Calculated properties

Q: What does r²SCAN+rVV10 give for AcWN3 (actinium tungsten nitride) in R3c, rhombohedral?
A: The modulus of rigidity is 79 GPa and the elastic modulus is 207 GPa.